ordered Hf1.5Ti1.5N2 (R32, #155) / DFT-PBEsol / density of states within about 0.4 eV of the Fermi energy: 0.475 states/eV per atom
PbCaSr2O (P4/mmm, #123) / MACE-MPA-0 (machine-learned potential) / modulus of rigidity (Hill average): 34.61 GPa / VRH-averaged elastic modulus E: 83.21 GPa / Γ-point frequency of the computational cell's topmost phonon branch: 232.9 cm^-1 / VRH Poisson's ratio: 0.202 / longitudinal sound velocity vl (polycrystalline): 4.110 km/s / transverse acoustic velocity vT in polycrystalline form: 2.511 km/s
ordered GeS0.5Se0.5 (P21/m, #11) / revPBE / effective mass of electrons: 0.26 m_0
Pt6Mo2W (C2/m, #12) / vdW-DF2 / density of states within about 0.4 eV of the Fermi energy: 0.579 states/eV per atom